Calculated properties

substrate-free ZrO₂ film 5 cation layers thick, cut parallel to the (112) plane of the tetragonal P42/nmc crystal, hkl relative to a 3.6 Å × 3.6 Å × 5.2 Å cell, unpassivated, symmetry enforced by r2SCAN+rVV10 (remark: not checked against measurements; keeps its phase only while its symmetry is held) -> mean cation q_Bader (cation layer 1 from the surface, two-face average) 2.59 e, mean cation q_Bader (cation layer 2 from the surface, two-face average) 2.68 e, mean cation q_Bader (cation layer 3 from the surface, two-face average) 2.70 e
a free-standing (101) film of 7 cation layers cut from monoclinic (P21/c) HfO2, bare by r2SCAN+rVV10 (remark: not checked against measurements) -> mean cation q_Bader (cation layer 1 from the surface, two-face average) 2.55 e, mean cation q_Bader (cation layer 2 from the surface, two-face average) 2.64 e, mean cation q_Bader (cation layer 3 from the surface, two-face average) 2.65 e, mean cation q_Bader (cation layer 4 from the surface, two-face average) 2.65 e
wurtzite AlN (0001) slab model (space group P63mc, 6 cation layers, no substrate), adsorption of NH₂⁻ at the positive polar face and H⁺ at the opposite face, each at an areal density of 3 per 33 Å², 2×2 cell by r2SCAN+rVV10 (remark: not checked against measurements) -> average Bader charge per cation in cation layer 1 from the P+ surface 2.41 e, average Bader charge per cation in cation layer 2 from the P+ surface 2.41 e, average Bader charge per cation in cation layer 3 from the P+ surface 2.41 e, average Bader charge per cation in cation layer 4 from the P+ surface 2.41 e, average Bader charge per cation in cation layer 5 from the P+ surface 2.41 e, average Bader charge per cation in cation layer 6 from the P+ surface 2.41 e
substrate-free Hf₀.₅Zr₀.₅O₂ film 5 cation layers thick, cut parallel to the (111) plane of the monoclinic P21/c crystal, Hf and Zr on alternating planes, each surface covered with 1 HF per 49 Å² cell by r2SCAN+rVV10 (remark: not checked against measurements) -> mean cation q_Bader (cation layer 1 from the surface, two-face average) 2.66 e, mean cation q_Bader (cation layer 2 from the surface, two-face average) 2.66 e, mean cation q_Bader (cation layer 3 from the surface, two-face average) 2.66 e